Simulation summary

Crystal, Space group, System, Method, Share of the density of states projected onto magnetic ions at the poorer edge of that gap [%]
Cd2CrO4, Fd-3m, "double counting: following, kelvin: 600", PBEsol+DMFT at 600 K, 67
ZnMnFe4O8, "F-43m, cubic", -, PBEsol+DMFT at 600 K, 47
Cs2CrS2, "Ibam, orthorhombic", "double counting: following, kelvin: 600", PBEsol+DMFT at 600 K, 0.0
Mn2As2O7, "C2/m, monoclinic", -, PBEsol+DMFT at 600 K, 0.0
AcCoO3, "Imma, orthorhombic", "double counting: following, kelvin: 600", PBEsol+DMFT at 600 K, 0.0
FeNbO4, "C2/m, monoclinic", -, PBEsol+DMFT at 600 K, 1
SrMnBr4, "P2/m, monoclinic", -, PBEsol+DMFT at 600 K, 0.0
Cs2MnS2, Ibam, -, PBEsol+DMFT at 600 K, 17
YFeO2, "R-3m, rhombohedral", "double counting: following, kelvin: 600", PBEsol+DMFT at 600 K, 74
Sr2FeO3Br, "P4/nmm, tetragonal", -, PBEsol+DMFT at 600 K, 35
MnCrTeO6, "Pc, monoclinic", "double counting: following, kelvin: 600", PBEsol+DMFT at 600 K, 44
vuorelainenite (MnV2O4), -, "double counting: following, kelvin: 600", PBEsol+DMFT at 600 K, 84
KNaNi2O4, "C2/m, monoclinic", "double counting: following, kelvin: 600", PBEsol+DMFT at 600 K, 0.0
VI3, "P-1, triclinic", "double counting: following, kelvin: 600", PBEsol+DMFT at 600 K, 0.0
Sr2MnGe2O7 melilite, -, -, PBEsol+DMFT at 600 K, 2
NiCoPS3, "Pmn21, orthorhombic", "double counting: following, kelvin: 600", PBEsol+DMFT at 600 K, 0.0
TiV2O6, "Pmn21, orthorhombic", "double counting: following, kelvin: 600", PBEsol+DMFT at 600 K, 81
Na2MnFeO4, P2/m, "double counting: following, kelvin: 600", PBEsol+DMFT at 600 K, 30
Mn3Ti3O8, "P2/c, monoclinic", "double counting: following, kelvin: 600", PBEsol+DMFT at 600 K, 83
MnTi2O4, "P41, tetragonal", "double counting: following, kelvin: 600", PBEsol+DMFT at 600 K, 0.0
Li2FeO3, C2/m, "double counting: following, kelvin: 600", PBEsol+DMFT at 600 K, 46
BaCrTeO6, "Cc, monoclinic", "double counting: following, kelvin: 600", PBEsol+DMFT at 600 K, 72
Sr2Mn2ZnAs2O2, "I4/mmm, tetragonal", "double counting: following, kelvin: 600", PBEsol+DMFT at 600 K, 27
Cs2MnCl5, P4/mmm, "double counting: following, kelvin: 600", PBEsol+DMFT at 600 K, 42